First-principles data

| crystal | system | theory | remark | result |
|---|---|---|---|---|
| HCl/Al-terminated RuAl(100) with an O precoverage of 20.5 nm⁻² | periodic surface cell of 1.07 square nanometres | rev-vdW-DF2 | the surface itself rearranges; the layer has a lower arrangement that the search missed; may include a further rebuilding of the surface | net Bader charge on the adsorbate -0.02 e; work function change on adsorption 0.16 eV; highest harmonic wavenumber of the adsorbate 2393 cm-1 |
| gaseous ZrClBr3⁺ | doublet, cation of: tribromochlorozirconium | ωB97X-D3(BJ) | - | largest Br-Zr-Cl angle 116 degrees |